Simulation summary

We ran r²SCAN on Cd$_{4}$S$_{3}$Se (I4/mmm) (ε_[100] = +1%, uniaxial) (remark: without LO-TO splitting) and found that its highest-frequency Γ mode without LO–TO splitting is 253 cm-1. When HfTiZn$_{4}$ (F$\bar{4}$3m) is calculated with GGA-PBEsol (remark: without LO-TO splitting), the highest-frequency Γ mode without LO–TO splitting is 308 cm-1. We ran r2SCAN+D3(BJ)-ATM on half-Heusler TiPtGe (F-43m) (remark: without LO-TO splitting) and found that its highest-frequency Γ mode without LO–TO splitting is 252 cm-1. We ran GGA-PBEsol on Bi$_{2}$NbO$_{8}$Ta (P2) (remark: without LO-TO splitting) and found that its highest-frequency Γ mode without LO–TO splitting is 744 cm-1. When GaSc$_{3}$Zn$_{2}$ (P$\bar{3}$m1) (+1.6% biaxial strain in (0001), no Poisson relaxation) is calculated with r²SCAN (remark: without LO-TO splitting), the highest-frequency Γ mode without LO–TO splitting is 233 cm-1. When AlBaGa$_{2}$Zn (I$\bar{4}$m2) (+2% strain along the [001] axis, no transverse cell relaxation) is calculated with r²SCAN (remark: without LO-TO splitting), the highest-frequency Γ mode without LO–TO splitting is 249 cm-1. We ran GGA-PBEsol on Au$_{2}$BaP$_{4}$ (Fddd) (-1% (010) biaxial strain) (remark: without LO-TO splitting) and found that its highest-frequency Γ mode without LO–TO splitting is 441 cm-1. When Ca$_{5}$Se$_{4}$Te (Immm) is calculated with GGA-PBEsol (remark: without LO-TO splitting), the highest-frequency Γ mode without LO–TO splitting is 239 cm-1.